ordered Ba₀.₅Ca₀.₅Ni₂Ge in P-6m2
functional: PET-OMat-S (machine-learned potential)
V/N: 19 Å^3/atom

AgZn₄ in I4/m, (110) face, 13.0 Å thick
functional: r²SCAN+D3(BJ)-ATM
γ_surf: 1.3 J/m²

MgSb₂F₈ in C2/m, two-dimensional (2D) nanosheet, thickness of 2 layers
functional: HSE06+D3
electron affinity: 1.2 eV

LaPt₂PdSi₂ in C2/m, gold incorporated on the platinum sublattice, on 1 of 8 sublattice sites
functional: r2SCAN meta-GGA
substitution energy E_sub: 1.4 eV

SnGe₂Si₉ in Cm
functional: DFT-LDA
theoretical width of the largest electronic gap close to EF: 0.237 eV
theoretical energy of the lowest unoccupied state relative to the highest occupied state: 0.237 eV

Mg₂Sc₂Ir₄B in I4/mmm
functional: vdW-DF
mean density of states in a window of roughly ±0.4 eV centred on EF: 0.283 states/eV per atom

TaRu₅Si₄ in P4/mmm, (110) face, 8.2 Å thick
functional: SOGGA
mean density of states in a window of roughly ±0.2 eV centred on EF: 0.474 states/eV per atom

InSb-IV in Cmcm, calcium incorporated on the indium sublattice (site 2 of 2), dopant: Ca, 16.7%
functional: DFT-LDA
mean density of states in a window of roughly ±0.4 eV centred on EF: 0.377 states/eV per atom

Li3Tl2Br5 in C2/m
functional: PET-OMat-S (machine-learned potential)
min. optical phonon freq. at Γ (imag. as negative): 24.20 cm-1

Zr₂ZnN in Cmcm
functional: r2SCAN meta-GGA
formation enthalpy: -1.2 eV per atom

Y2Mo2O7 in Fd-3m, Ca substituting for Y, 1 in 8
functional: r²SCAN+D3(BJ)-ATM
remark: doubtful: it includes the strain energy of another functional's geometry
substitution energy E_sub: 1.2 eV

Ti2NbAl3 in Cmmm, neutral Ti-on-Nb antisite, 36-atom cell, from the pure elements
functional: r²SCAN-L
remark: doubtful: it includes the strain energy of another functional's geometry
formation enthalpy: -0.1 eV

RuCo₂Ni in P-6m2
functional: SevenNet-l3i5 (machine-learned potential)
formation enthalpy: 0.1 eV per atom

Hf₂IrSi₂ in Immm
functional: HSE06 hybrid DFT
remark: doubtful: it includes the strain energy of another functional's geometry
formation enthalpy: -1.0 eV per atom

W₅Mo in P4/mmm, (110) face, 6.7 Å thick
functional: r²SCAN+SOC
theoretical band-gap energy: 0.0 eV

MoIr₈ in I4/mmm, (100) face, 4.1 Å thick
functional: SG4
remark: doubtful: it includes the strain energy of another functional's geometry
γ_surf: 3.4 J/m²

Ta5Te2, sheet
functional: optB88-vdW
electron work function: 3.9 eV

ZrV₂Ru₃ in P4/mmm
functional: DFT (PBEsol)
V/N: 14 Å^3/atom

W5Ag2 in C2/m, (110) surface, 4.4 Å film
functional: HISS
remark: doubtful: it includes the strain energy of another functional's geometry
γ_surf: 3.1 J/m²

ordered ZnS₀.₅Se₀.₂₅Te₀.₂₅ in P3m1, neutral zinc-site vacancy (next to 3 S and 1 Se), 32-atom simulation cell
functional: DFT (PBEsol)
mean outward displacement of first-shell atoms from the defect site: -0.076 Å
displacement d_max of the most displaced host atom: 0.237 Å

AuIn in Cmcm
functional: OFR2
theoretical band-gap energy: 0.0 eV
lab value: AuIn (phase not stated): band gap = 0 eV (a metal, no gap)

CrPt2Al in P4/mmm, neutral Cr-on-Pt antisite, 32-atom cell
functional: r2SCAN meta-GGA
largest on-site spin moment: 3.473 Bohr magnetons

TaRu2RhAl2 in P4mm, neutral Ru vacancy (site 4 of 4), 48-atom cell, from the pure elements
functional: r²SCAN+SOC
remark: doubtful: it includes the strain energy of another functional's geometry
formation enthalpy: 1.6 eV

La₃CuN₃ in P4/mmm, neutral hydrogen interstitial defect, vs. pure elements, 28 atoms/cell
functional: r2SCAN meta-GGA
formation enthalpy: -0.3 eV